Simulation summary

CdSiSbAs [I2_12_12_1] was studied in HSE06, where its Hill shear modulus equals 30.37 GPa, its VRH-averaged elastic modulus E equals 77.70 GPa, its ΔE_mix vs. I-42d CdSiAs2 and I-42d CdSiSb2 equals 27.19 meV per atom, its Poisson's ratio from the Hill-averaged bulk and shear moduli equals 0.279, its polycrystalline longitudinal sound velocity equals 4.372 km s⁻¹ and its transverse acoustic velocity v_T in polycrystalline form equals 2.419 km s⁻¹.
HfNbNiSi2 [C2/m] was studied in MACE-MPA-0 (machine-learned potential), where its Hill shear modulus equals 94.14 GPa, its VRH-averaged elastic modulus E equals 240.8 GPa, its Poisson's ratio from the Hill-averaged bulk and shear moduli equals 0.279, its polycrystalline longitudinal sound velocity equals 5.985 km s⁻¹, its transverse acoustic velocity v_T in polycrystalline form equals 3.314 km s⁻¹ and its Debye temperature from elastic wave velocities equals 446.1 K.